Simulation summary

Task: estimate the PBEsol result for the band of the symmetric W-F stretch of F bonded to W (one mode per cell) at the reacting site after the step O-SiMe3* + WF6 → O-WF5* + SiMe3F (earlier: SiMe3(NMe2) binds at O-H and loses NMe2 as HNMe2) on hydroxylated (101) face of α-cristobalite SiO₂ with 4.9 OH nm⁻² present as single silanols (slab model with a cell area of 1.6 nm²) (remark: not checked against measurements; the product may have lower forms; less sure, as it couples to atoms that were held; rough, from few k-points).
Answer: in-plane IR intensity per cell (x + y) 42 km/mol

Q: What does HSE06 give for a complex of a Be-for-Ga substitution and a Si-for-Ga substitution in β-Ga₂O₃ in C2/m, No. 12 (charge +1, spin 1/2, on the Ga site with 4 O at a mean 1.84 Å and the Ga site with 4 O at a mean 1.84 Å, about Cs symmetry, nucleus: O with 1 Be at 1.60 Å and 2 Ga at 1.83 to 1.93 Å, 2.7 Å from the atom with the most spin, mean of 2 alike)?
A: The isotropic part of the ¹⁷O hyperfine tensor is -3.20 MHz, the axial component of the ¹⁷O hyperfine tensor, (A∥ − A_iso)/2 is -4.05 MHz, the eQV_zz/h at the ¹⁷O nucleus is 5.56 MHz, the quadrupolar asymmetry parameter ηQ is 0.40, the atomic spin population (Voronoi partitioning) is 0.021 electrons and the site-projected net spin of s character (PAW sphere) is 0.001 electrons.

Q: What does HISS give for defect complex of an aluminum vacancy and an added hydrogen atom near the a-Al₂O₃/a-InGaZnO₄ heterointerface (1.8 Å deep in a-Al₂O₃, measured from interface 1) (remark: one site in one model; shallow levels aren't counted; the passivant doesn't stay bonded at the defect; its depth differs with its charge)?
A: The lowest-formation-energy charge state with the Fermi level at the valence band edge of amorphous InGaZnO₄ is 0.00 e and the thermodynamically stable charge state for EF at the a-InGaZnO₄ CBM is -2 e.

Q: What does r2SCAN on r2SCAN+rVV10 geometries give for intact adsorbed SiMe3(NMe2) on bare zinc-blende ZnS(110) (at a coverage of 0.82/nm²)?
A: The change in the vacuum energy level from the adsorbate-free to the adsorbate-covered surface is -1.03 eV.

Task: estimate the rev-vdW-DF2 result for AlI₃* → AlI₂* + I* on Br-precovered, Al-terminated Al₃Ti(110) (8.6 Br/nm²) (periodic surface cell of 1.4 square nanometres) (remark: the layer has a lower arrangement that the search missed; the surface itself rearranges; counts from the reactant's rearranged layer; the top may be too high, as its layer is in a higher form than the reactant's; may include a further rebuilding of the surface).
Answer: Al-I separation at the saddle point for the dissociating bond 3.16 angstrom, ν‡ (magnitude of the imaginary frequency, fixed slab) 33 cm⁻¹, q_Bader(ads) at the TS 0.15 e and ΔZPE‡ (forward) -0.01 eV

Q: What does LDA give for Mg/Sn co-substituted GaN in the layered hexagonal phase, kept flat, with cation-site fractions of 8.33% and 8.33%, respectively (no applied stress, one SQS realization with cell contents Ga₄₀Mg₄Sn₄N₄₈) (remark: not checked against measurements)?
A: The total energy difference with respect to the wurtzite phase is 397.5 meV per formula unit.

Q: What does HSE06 on r2SCAN geometries give for an O atom (bonded to 2 In and 2 Zn; 2.65 Å from the defect) at an O vacancy (charge 0; the missing O was bonded to 3 In and 1 Zn; nearest metals In at 1.2 Å, In at 2.2 Å, In at 2.4 Å, Zn at 2.6 Å and In at 3.6 Å) in non-crystalline In-Zn oxide of metal composition In:Zn = 2:1 (remark: such values missed their lab check; a learned potential made the glass; it may ionize in a larger cell)?
A: The C_Q (e²qQ/h) of ¹⁷O is 2.74 MHz.

Task: estimate the r2SCAN on a learned potential's geometries result for an additional He atom in a-Ti₄₂Si₈N₅₀ (average over simulation cells) (remark: a learned potential made the glass; too high, as those sites weren't relaxed in DFT).
Answer: median of E_site − E_min over the other sites 1.83 eV

Task: estimate the r2SCAN result for a Zn atom (neighbours O at 1.90, 1.95 and 1.96 Å; H at 1.71 Å; nearest metal Ga at 2.85 Å; 1.71 Å from the defect) at interstitial H (charge -1; as H on metal; nearest metals Zn at 1.7 Å, Ga at 1.7 Å, Zn at 2.6 Å, Ga at 3.2 Å and In at 3.3 Å) in amorphous In-Ga-Zn-O (In:Ga:Zn = 1:1:2) (remark: such values missed their lab check; a learned potential made the glass; usually not the lowest form at this charge; includes a lasting rearrangement of the glass).
Answer: C_Q (e²qQ/h) of ⁶⁷Zn -12.8 MHz and ηQ 0.31

Q: What does rev-vdW-DF2 give for the HCl* → Cl* + H* step on Si-terminated NiSi₂(111) carrying a preadsorbed chlorine density of 5.2 per nm² (periodic surface cell of 1.15 square nanometres)?
A: The Cl-H separation at the saddle point for the dissociating bond is 1.51 angstrom, the ν‡ (magnitude of the imaginary frequency, fixed slab) is 631 cm⁻¹, the q_Bader(ads) at the TS is -0.20 e and the ΔZPE‡ (forward) is -0.11 eV.

Task: estimate the LAK with a full core hole on r2SCAN geometries result for an O atom (of a hydroxyl; neighbours Zn at 1.94 Å (which has 4 O), Zn at 1.97 Å (4 O), Zn at 2.40 Å (4 O); H at 1.014 Å; 1.01 Å from the defect) at interstitial H (charge +1; as a hydroxyl; nearest metals Zn at 2.3 Å, Zn at 2.4 Å, Zn at 2.5 Å, Zn at 2.6 Å and Zn at 3.1 Å) in amorphous In-Zn oxide (In:Zn = 1:5) (1 eV broadening, energy scale calibrated to ZnO's measured peak) (remark: such values missed their lab check; a learned potential made the glass).
Answer: O K-edge onset energy (σ = 0.25 Mb) 533.19 eV, center of gravity of the O K-edge absorption from 528 to 548 eV 539.49 eV, position of the 1st of 2 absorption peaks at the O K edge 536.4 eV and energy of the 2nd of 2 peaks in the O K-edge XANES 539.7 eV

Q: What does ωB97X-D3(BJ) give for the gas-phase ligand-exchange reaction ReF₆ + Zn(C₂H₅)₂ → Re(C₂H₅)F₅ + Zn(C₂H₅)F?
A: The interatomic distance R(Re-C) of the newly created bond in the first product is 2.08 angstrom, the first-product Mayer bond order for the newly created Re–C bond is 1.04, the net atomic charge of Re in the first product by Hirshfeld partitioning is 0.83 e, the new Zn–F bond length in the second product is 1.76 angstrom, the Zn-F Mayer BO (bond formed, product 2) is 0.79 and the charge on the zinc centre in the second product by Hirshfeld partitioning is 0.56 e.

Q: What does r2SCAN give for a complex of N on a lattice site and Sn on a lattice site in Ge-I (at the measured lattice, charge 0, C3v symmetry, local vibrational mode: the highest of 2)?
A: The harmonic wavenumber ν̃ is 406 cm⁻¹, the harmonic frequency calculated in the 64-atom host supercell with one k-point is 425 cm⁻¹ and the harmonic LVM frequency (defect nitrogen as ¹⁵N instead of ¹⁴N) is 393 cm⁻¹.

Q: What does PBEsol on r2SCAN geometries give for vacancy-mediated migration of K in orthorhombic TiSi in Pnma, No. 62 (substituting for Si, with an Si vacancy partner, cell setting b < c < a) (remark: not checked against measurements; the host rearranges differently round the pair and the lone vacancy; in the lowest pair an atom of Ti has filled the Si vacancy and left its own site empty)?
A: The vacancy–solute binding energy, positive for attraction is 1.53 eV.

Q: What does r2SCAN give for a Ga atom (bonded to 4 O; 3.99 Å from the defect) at an O vacancy (charge 0; the missing O was bonded to 3 In and 2 Zn; nearest metals In at 1.5 Å, In at 2.3 Å, In at 2.4 Å, Zn at 2.4 Å and Zn at 2.5 Å) in amorphous In-Ga-Zn-O (In:Ga:Zn = 4:1:1) (remark: not checked against measurements; a learned potential made the glass; with the core hole its sign may differ)?
A: The initial-state Ga 1s core-level shift (CLS) from the mean Ga binding energy in the defect-free film is 0.19 eV and the defect-induced initial-state shift in the Ga 1s binding energy of the same atom is 0.14 eV.

Q: What does r2SCAN give for cubic AlAs in F-43m, No. 216 ((111)[-1-12] shear loading, all other σij = 0) (remark: this method missed its lab check; in r2SCAN an instability sets in before the peak)?
A: The theoretical strength in shear τth (first local maximum of the Cauchy stress) is 12.5 GPa and the ratio of ideal shear strength to shear modulus is 0.344.

Q: What does BEEF-vdW on rev-vdW-DF2 geometries give for an ordered monolayer of the phosphonic acid C6H7O3P (R-PO(OH)2 → RPO3H* + H*, R = phenyl, H* on a surface anion) on bare tetragonal SrTiO3(001), TiO2-ended (packing density 2.2 molecules/nm², 2 per supercell) (remark: not checked against measurements)?
A: The SAM formation energy per molecule vs the unfunctionalized surface and gas-phase precursor (negative if exothermic) is -2.87 eV.

Q: What does r2SCAN give for a Zn atom (bonded to 4 O at 1.92 to 2.00 Å) (the lower in coupling of 2 such) in non-crystalline In-Zn oxide of metal composition In:Zn = 1:2 (defect-free, melt-quenched sample 3) (remark: such values missed their lab check; a learned potential made the glass)?
A: The C_Q (e²qQ/h) of ⁶⁷Zn is -19.7 MHz and the ηQ is 0.26.

Q: What does RPBE//r2SCAN+rVV10 give for the removal of one surface atom as HfF4(g) on fluorinated monoclinic HfO₂(001) with 7.6 bridging fluorine atoms per nm², after adsorbing 3.8 HF molecules per nm² (in-plane supercell area: 1.05 nm2) (remark: not checked against measurements; an upper bound; the starting surface has a lower form)?
A: The E_removal (easiest site found, any ligands from the surface) is 2.55 eV.

Q: What does HSE06-D3(BJ)//r2SCAN+rVV10 give for the reaction Fe* + NH3(g) → Fe(NH3)* at a top Fe atom (originally bonded to 5 Cl) on (10-14) FeCl₂ (in-plane supercell area: 1.50 nm2) (remark: not checked against measurements)?
A: The reaction energy of ligand uptake is -1.04 eV.

Task: estimate the B3LYP-D4/C-PCM result for the transition state in the aqueous cleavage of the B-O bond of [BF3-OSiH3]⁻ (a cluster model of borosilicate glass) by OH⁻ (3 further explicit waters, etchant at 1 mol/L, direct path with no adduct; at this point: B-O forms, B-O breaks and H transfer) (remark: continuum solvation is poor at so high a charge).
Answer: B-O bond distance (bond to the leaving group) 2.428 angstrom, magnitude of the imaginary wavenumber 345 cm⁻¹, B···O distance for the bond being formed 2.273 angstrom and bond angle between the attacking and departing groups 176 degrees

Q: What does r2SCAN give for cleavage through a sheet of P on Si sites in the (111) plane of cubic CoSi₂ in Fm-3m, No. 225 (fluorite lattice, P sheet at 2.05 per nm² = 1 per 4 2D primitive cells, neutral cell, interplanar spacing at the cut 1.53 Å, Si termination on both cleaved faces) (remark: not checked against measurements)?
A: The change in work of separation per P solute atom vs. the undoped crystal, without surface relaxation is -0.95 eV, the σ_max of the rigid traction–separation curve is 29.4 GPa and the relative change in cohesive strength (peak traction) vs. the pure crystal is -4.3 %.

Q: What does r2SCAN on HSE06 geometries give for Ge on La's site next to Ge on La's site in hexagonal La2O3 in P-3m1 (charge -1, spin 1/2, about C1 symmetry, nucleus: La with 7 O at 2.33 to 2.88 Å, 3.81 Å from the atom with the most spin) (remark: this charge is never the stable one)?
A: The atomic spin population (Voronoi partitioning) is 0.009 electrons.

Task: estimate the LDA result for sphalerite-structure Al₀.₇₅Sc₀.₂₅N:(Zn,Hf) with 4.17 at.% Zn and 4.17 at.% Hf relative to all cations (no applied stress, one SQS realization with cell contents Al₃₂Sc₁₂Hf₂Zn₂N₄₈) (remark: not checked against measurements).
Answer: total energy difference with respect to the wurtzite phase 103.8 meV per formula unit

Q: What does r2SCAN give for an In atom (bonded to 5 O; to 6 O without the defect; 1.99 Å from the defect) at an O vacancy with one H 2.9 Å away (charge -1; as H on metal; the missing O was bonded to 2 In, 1 Ga and 1 Zn; the metals nearest to the vacant site are Ga at 1.4 Å, In at 2.0 Å, In at 2.2 Å, Zn at 2.4 Å and Ga at 3.2 Å) in amorphous In-Ga-Zn-O (In:Ga:Zn = 3:1:1) (remark: such values missed their lab check, which had only other elements; a learned potential made the glass; the structure isn't a minimum in HSE06; it may ionize in a larger cell; metals trap two of the electrons, and in HSE06 such forms are almost never as stable as charge +1)?
A: The QCC C_Q for In-115 is 225 MHz and the ηQ is 0.38.

Q: What does HSE06 give for Ta at an interstitial site in hexagonal GaN (N↑ − N↓ equivalent to 0 μB at q = +3 and 1 μB at q = +2) (remark: the same atoms are lower as another defect)?
A: The (3+/2+) defect level above the top of the valence band is 2.22 eV and the (3+/2+) defect level below the bottom of the conduction band is 1.00 eV.

Q: What does PBE0-D3(BJ)//ωB97X-D3(BJ) give for the gas-phase dissociative electron attachment e⁻ + P(NH2)(OtBu)2 → P(OtBu)2 + NH2⁻ (remark: not checked against measurements)?
A: The 0 K thermochemical threshold energy is 2.92 eV.

Q: What does r2SCAN+rVV10 give for Li/Ta co-substituted GaN in the layered hexagonal phase, kept flat, with cation-site fractions of 8.33% and 8.33%, respectively (no applied stress, one SQS realization with cell contents Ga₄₀Li₄Ta₄N₄₈) (remark: not checked against measurements)?
A: The unit-cell parameter a is 3.332 angstrom and the c-axis lattice constant is 4.659 angstrom.

Q: What does LDA give for Hf₀.₅Zr₀.₅O₂:Sr (Pca2₁, 3.12% cation-site substitution, 1.56% of O sites vacant for charge balance) (uniform cation-plane-crossing switching path through Pbcm (oxygen crosses), (001) film, ε_biax = 0%, one quasirandom Zr₁₆Hf₁₅SrO₆₃ cell) (remark: the same calculation in r2SCAN+rVV10 missed its lab check; real films switch at far lower fields)?
A: The ideal coercive field from the steepest point of the switching energy profile, forward is 17.8 MV/cm and the intrinsic coercive field from the maximum slope of the switching path, backward is 18.6 MV/cm.

Task: estimate the r2SCAN result for a free-standing 0.71 nm thick (001) film of tetragonal Os₂Al₃ in I4/mmm, No. 139 (5-atomic-layer slab, Al-terminated on both sides, unrelaxed spacing of 1.26 Å to the subsurface Os layer, T = 300 K, transport along [010], projected onto atomic spheres).
Answer: G_layer/G_total (ballistic, layer 1 from the top, Al) 3.4 %, G_layer/G_total (ballistic, layer 2 from the top, Os) 45.9 % and G_layer/G_total (ballistic, layer 3 from the top, Al) 1.4 %

Q: What does r2SCAN give for Cu on Ti's site in rutile TiO2 in P42/mnm (net spin 2 μB at charge -1 and 1 μB at charge -2) (remark: depends on the cell's size; such barriers missed their lab check, and real ones can be far lower)?
A: The Marcus electron-capture barrier, q = -1 is 0.34 eV.

Q: What does RPBE//r2SCAN+rVV10 give for the etch step *AlF2 + *O + HF(g) + H2O(g) → *AlF2-F + *O-H + H2O(g), where F is shared with Al (HF splitting its H-F bond over AlF2 and O, with H2O as the proton's relay) on amorphous Al₂O₃ slab carrying 7.2 F atoms per nm² of surface (initial bonded neighbors of the site's Al atom: F 1.65 Å, F 1.72 Å, O 1.79 Å, O 1.82 Å, 1.11 nm² slab cell) (remark: not checked against measurements; one patch of a glass that a learned potential made; one site of one small amorphous model; the surface is metastable, as it has a lower form)?
A: The coadsorption energy E_coads of both reactant molecules (negative = bound) is -1.53 eV.